SCAN gives TaRh (#166) (remark: doubtful: it includes the strain energy of another functional's geometry) a ΔE relative to Pmma of 313.1 meV per atom.

RPA@r²SCAN predicts that LaNi2In (Amm2) has a ΔE relative to Pmma of 96.81 meV per atom.

TPSS predicts that MoAg (R-3m) (remark: doubtful: it includes the strain energy of another functional's geometry) has a ΔE relative to Pmma of 10.61 meV per atom.

DFT-LDA predicts that FeMn (#166) (remark: not the ground state; doubtful: it includes the strain energy of another functional's geometry) has a ΔE relative to Pmma of 97.91 meV per atom.

PET-OMAD-S (machine-learned potential) predicts that NbPt (#221) has a ΔE relative to Pmma of 409.4 meV per atom.

MS0 predicts that Pd2CuSn (#59) (remark: doubtful: it includes the strain energy of another functional's geometry) has a ΔE relative to Pmma of -57.14 meV per atom.

DFT-LDA predicts that MoCu (R-3m) (remark: doubtful: it includes the strain energy of another functional's geometry) has a ΔE relative to Pmma of 115.6 meV per atom.

RPA@r²SCAN predicts that MoPd (#166) has a ΔE relative to Pmma of 143.0 meV per atom.

r²SCAN+rVV10 predicts that GeSe (#186) has a ΔE relative to Pmma of 175.3 meV per atom.

RPA@r²SCAN predicts that B2 TiPt (#221) has a ΔE relative to Pmma of 167.3 meV per atom.

DFT-LDA gives Ti2AuAg (#25) (remark: doubtful: it includes the strain energy of another functional's geometry) a ΔE relative to Pmma of 109.8 meV per atom.

WC predicts that CrRh (#221) (remark: doubtful: it includes the strain energy of another functional's geometry) has a ΔE relative to Pmma of 245.8 meV per atom.